Simulation summary

Within DFT-r2SCAN, a GdSi/ZnS(001) Schottky junction is found to have an interfacial energy σ of -0.970 J/m2.
Within DFT-r2SCAN, a NiSi/ZnS(110) Schottky junction is found to have an interfacial energy σ of 1.60 J/m2.
Cu on Cd2SeTe(001) was studied in DFT-r2SCAN, where its interfacial energy σ equals 1.06 J/m2.
Within DFT-r2SCAN, a Sr/CdSe(0001) Schottky junction is found to have an interfacial energy σ of -3.84 J/m2.
a Mg/CdTe(001) Schottky junction was studied in DFT-r2SCAN, where its interfacial energy σ equals -0.727 J/m2.
a CoGa/InAs(110) Schottky junction was studied in DFT-r2SCAN, where its interfacial energy σ equals 0.874 J/m2.
an Er/AlSb(110) Schottky junction was studied in DFT-r2SCAN, where its interfacial energy σ equals -1.46 J/m2.
Within DFT-r2SCAN, a Zr₅Si₃/InAlP₂(001) Schottky junction is found to have an interfacial energy σ of -0.189 J/m2.
Within DFT-r2SCAN, a Nb/ZnS(110) Schottky junction is found to have an interfacial energy σ of 0.144 J/m2.
an In/InAs(001) Schottky junction was studied in DFT-r2SCAN, where its interfacial energy σ equals 0.427 J/m2.
a ZrSi₂/CdSe(0001) Schottky junction was studied in DFT-r2SCAN, where its interfacial energy σ equals -0.727 J/m2.
Os on ZnS(001) was studied in DFT-r2SCAN, where its interfacial energy σ equals 2.40 J/m2.
Au/Ru was studied in DFT-r2SCAN, where its interfacial energy γ equals 1.06 J/m2 and its interfacial work of separation equals 2.66 J/m2.
Within DFT-r2SCAN, a C₄₉-TiSi₂/In₂AsP(110) Schottky junction is found to have an interfacial energy σ of 0.433 J/m2.
a Zr/CdSe(0001) Schottky junction was studied in DFT-r2SCAN, where its interfacial energy σ equals -0.925 J/m2.
Within DFT-r2SCAN, Hf on Cd2SeTe(001) is found to have an interfacial energy σ of -0.313 J/m2.